First-principles data

harmonic transition-state theory on r2SCAN+rVV10//rev-vdW-DF2 run on dissociation of adsorbed AlH(CH3)Cl into adsorbed Al(CH3)Cl and H on the Al/Co-terminated CoAl(110) surface (remark: the same calculation in rev-vdW-DF2 missed its lab check on barriers; the slab's lower magnetic state isn't used) finished: common logarithm of the rate constant of the back reaction in s⁻¹ per site, at 300 °C and unit coverages = 10.4, log10 of the reaction probability per gas-surface collision at 300 °C = 0.0
scalar-relativistic r2SCAN run on an isolated pair of neutral Be and La atoms, lowest electronic state found finished: HOMO energy at 0.4 Å = -1.37 eV, HOMO energy at 0.45 Å = -2.96 eV, HOMO energy at 0.5 Å = -2.91 eV, HOMO energy at 0.6 Å = -2.69 eV, HOMO energy at 0.7 Å = -2.93 eV, HOMO energy at 0.8 Å = -3.38 eV
RPBE run on a single Mo adatom on Cu(111) with W in a quarter of its top layer (remark: the same calculation in r2SCAN+rVV10 missed its lab check on metal adatoms; a lower site may have been missed; the adatom is metastable, as it's lower once it enters or rearranges the surface; functionals disagree on its spin; the added element's arrangement is assumed) finished: adsorption energy relative to the free atom (negative = bound) = -3.994 eV
r²SCAN run on Cl at the fcc Ir Σ5 (310)[001] symmetric tilt GB, one solute atom per 0.94 nm² (remark: not checked against measurements) finished: E_seg^FS (substitutional site in bulk Ir → most stable site on either fracture surface, negative = bound) = -7.14 eV
r²SCAN run on titanium carbide (space group Fm-3m), silicon hopping between interstitial positions (remark: not checked against measurements) finished: 3D migration barrier = 2.79 eV, dissolution energy of Si at the rate-limiting saddle point (reference: bulk silicon) = 8.00 eV
PBEsol + Landauer transport run on H guest atoms at the symmetric (10-13)[1-210] tilt boundary of hcp Ru, interstitial, 2.25 solute atoms per nm² (remark: the same calculation in r2SCAN missed its lab check on pure metals' clean boundaries; may not be converged) finished: impurity-induced excess boundary resistance (resistance × area) = 0.012 fΩ m², RA product = 0.332 fΩ m², 1 − T̄ (T̄ = mean electron transmission probability) = 36.7 %, area-normalized Landauer conductance = 1.106 ×10¹⁵ S/m²
DD-r2SCAN run on IGZO (space group P2/m), vacancy–hydrogen complex (V_O–H_i), with its cations ordered, in its lowest form at each charge (remark: not checked against measurements) finished: relaxation volume at charge +1, Fermi level at the top of the valence band = 0.4 Å^3, V_rel (q = +1, E_F = CBM) = 4.1 Å^3, ∂E^f/∂ε_biax, (001) plane, tensile ε > 0, q = +1, E_F = VBM = 84 meV/%, rate of change of formation energy with axial tensile strain, stress applied along [100] only, charge +1, electron chemical potential at the valence band maximum = 9 meV/%
transition-state theory on ωB97M-V//r2SCAN+rVV10 run on a-HfO2 with an OH site density of 6.7 sites/nm², reaction iPrOH → OiPr* + H* (by O-H scission; iPrOH = isopropanol), 1.19 nm² cell, gas at 10 Pa (remark: r2SCAN+rVV10 missed its lab check on sticking probabilities; one patch of a glass that a learned potential made; the product can fall back, so it assumes a further step that takes 1 s; with estimated vibrations) finished: lg(r_net / s⁻¹) per site, competing pathways excluded, T = 150 °C = -1.7, lg(r_net / s⁻¹) per site, competing pathways excluded, T = 250 °C = -2.7, lg(r_net / s⁻¹) per site, competing pathways excluded, T = 350 °C = -4.4, lg(r_net / s⁻¹) per site, competing pathways excluded, T = 450 °C = -5.6